First-principles data

| Compound | Space group | System | Method | Result | measured |
|---|---|---|---|---|---|
| TiMoSe2Te2 | P3m1 | - | HSE06 | density of states within about 0.4 eV of the Fermi level 0.235 states/eV per atom | - |
| InSr3O | Pmma | neutral vacant Sr site (VSr) (9-fold site), 30-atom supercell | SOGGA | density of states within about 0.4 eV of the Fermi level 0.543 states/eV per atom | - |
| Cu4Ag5 | I4/mmm | - | r2SCAN+rVV10 | density of states within about 0.4 eV of the Fermi level 0.289 states/eV per atom | - |
| Al2FeB2 | P4/mbm | - | r²SCAN | density of states within about 0.4 eV of the Fermi level 0.321 states/eV per atom; spin polarisation near the Fermi level 4.50 %; largest spin moment on one atom 0.498 μB | - |
| ScPdNi4 | F-43m | - | r²SCAN | density of states within about 0.4 eV of the Fermi level 1.167 states/eV per atom | - |
| Cu3Pd5 | Cmmm | - | HSE06 | density of states within about 0.4 eV of the Fermi level 0.516 states/eV per atom | - |
| V5TiSb2 | P-4m2 | neutral antisite vanadium on the Ti sublattice, 32-atom supercell | r2SCAN+SOC | density of states within about 0.4 eV of the Fermi level 0.941 states/eV per atom | - |
| CaPd3Au2 | P6/mmm | Pt substituting for Pd, 11.1% Pt | r²SCAN | density of states within about 0.4 eV of the Fermi level 0.501 states/eV per atom | - |
| Ga3PdSc4 | Pmm2 | neutral vacant Ga site (VGa) (site 1 of 3), 32-atom supercell | r2SCAN+SOC | density of states within about 0.4 eV of the Fermi level 0.735 states/eV per atom | - |
| Zr4AlIn | Amm2 | - | HSE06 | density of states within about 0.4 eV of the Fermi level 0.707 states/eV per atom; energy of mixing from Zr2In and Zr2Al in the P63/mmc structure 9.334 meV/atom | - |
| pyrite cobalt disulfide | - | - | GGA-PBEsol | density of states within about 0.4 eV of the Fermi level 0.620 states/eV per atom; spin polarisation near the Fermi level 13.98 %; largest spin moment on one atom 0.705 μB | ordered moment = 0.9 μB (pyrite type, for Co, neutron diffraction and NMR) |
| Ta2TiZrSi8 | Amm2 | neutral antisite Zr on the Ta sublattice (ZrTa), 36-atom supercell | HSE12 | density of states within about 0.4 eV of the Fermi level 0.302 states/eV per atom | - |
| AgIrCa2C | P4/mmm | neutral vacant C site (VC), 30-atom supercell | r²SCAN | density of states within about 0.4 eV of the Fermi level 0.396 states/eV per atom | - |
| Ga6Au3Sr2 | P31m | neutral Ga interstitial (Ga_i), 33-atom supercell | r2SCAN+SOC | density of states within about 0.4 eV of the Fermi level 0.359 states/eV per atom | - |
| Ta5Sb4 | I4/m | neutral vacant Ta site (VTa) (12-fold site), 27-atom supercell | GGA-PBEsol | density of states within about 0.4 eV of the Fermi level 0.456 states/eV per atom | - |
| NbHf2C3 | P-3m1 | Hf-site Ta (TaHf), substitution level 1/8 | r²SCAN | density of states within about 0.4 eV of the Fermi level 0.237 states/eV per atom | - |
| Ta2Mo2S3Se5 | P3m1 | neutral S-on-Se antisite (site 1 of 5), 48-atom cell | rVV10 | density of states within about 0.4 eV of the Fermi level 0.396 states/eV per atom | - |
| InNi6Sb | P-6m2 | neutral H interstitial defect (H_i), 24-atom supercell | HSEsol | density of states within about 0.4 eV of the Fermi level 0.396 states/eV per atom | - |
| Sn3RuFe2 | Imma | - | r²SCAN | density of states within about 0.4 eV of the Fermi level 0.553 states/eV per atom; spin polarisation near the Fermi level -23.72 %; largest spin moment on one atom 2.585 μB | - |
| PtRhLa4Te2 | P2/m | - | GGA-PBEsol | density of states within about 0.4 eV of the Fermi level 0.596 states/eV per atom | - |
| CuAg | R-3m | Cu-site Ir (IrCu), substitution level 1/16 | vdW-DF | density of states within about 0.4 eV of the Fermi level 0.294 states/eV per atom | - |
| ZrPtSe2Te2 | P-3m1 | Cr substituting for Pt, 1 in 4 | r2SCAN+rVV10 | density of states within about 0.4 eV of the Fermi level 0.291 states/eV per atom; spin polarisation near the Fermi level 7.29 %; net spin moment of the cell 2.699 μB; largest spin moment on one atom 3.073 μB | - |
| Co2PtPdGe2 | P4mm | Ge-site Al (AlGe) (next to 4 Co, 1 Pd and 4 Pt), substitution level 1/8 | r²SCAN | density of states within about 0.4 eV of the Fermi level 0.496 states/eV per atom; spin polarisation near the Fermi level -60.67 %; net spin moment of the cell 8.132 μB; largest spin moment on one atom 1.424 μB | - |
| NiLaO3 | R-3c | Ni-site Pb (PbNi), substitution level 1/8 | optPBE-vdW | density of states within about 0.4 eV of the Fermi level 0.296 states/eV per atom | - |